formula & space group & system & experimental value & functional & remark & result \\
\hline
BiSnSbTe$_4$ & R3m, No. 160 & zirconium-for-bismuth substitution, 1 in 4 & - & DFT (LDA) & doubtful: it includes the strain energy of another functional's geometry & substitution energy -1.08 eV \\
C40 chromium disilicide & - & (0001) facet, 12.6 Å film & bulk CrSi2 (P6222): smallest direct gap = 0.67 eV (optical absorption) & hybrid DFT (HSE06) & doubtful & computed min. direct gap 0.644 eV \\